We ran r²SCAN+SOC on Y3Pt2AuZn3 (P-62m) (remark: doubtful: it includes the strain energy of another functional's geometry) and found that its formation energy is -0.94 eV per atom.
We ran SG4 on CuAg3Mo2Te8 (F222) (remark: doubtful: it includes the strain energy of another functional's geometry) and found that its formation energy is 0.04 eV per atom.
We ran DFT-PBEsol on Sc3CoIn3Ge2 (P-62m) and found that its formation energy is -0.54 eV per atom.
When In5PAs3Sb (Imm2) is calculated with TM (remark: doubtful: it includes the strain energy of another functional's geometry), the formation energy is -0.12 eV per atom.
We ran SevenNet-0 (machine-learned potential) on Ni5Cu (P4/mmm) and found that its formation energy is 0.03 eV per atom.
When GaAl2Te3 (C2/m) is calculated with PBEsol+D3(BJ), the formation energy is -0.24 eV per atom.
When Ta2W6NbMo (Amm2) is calculated with SOGGA, the formation energy is -0.07 eV per atom.
When MgIr4 (I4/m) is calculated with r²SCAN+rVV10, the formation energy is -0.13 eV per atom.
When Ga3AlP2Sb2 (Pmm2) is calculated with vdW-DF-cx (remark: doubtful: it includes the strain energy of another functional's geometry), the formation energy is -0.22 eV per atom.
When La2Ta2O5Se2 (I4/mmm) is calculated with MACE-MPA-0 (machine-learned potential), the formation energy is -2.72 eV per atom.
When Y2Rh2Au (P4/mbm) is calculated with MACE-MPA-0 (machine-learned potential), the formation energy is -0.78 eV per atom.
When In2GaAl2BAs6 (Cm) is calculated with hybrid DFT (HSE06), the formation energy is -0.31 eV per atom.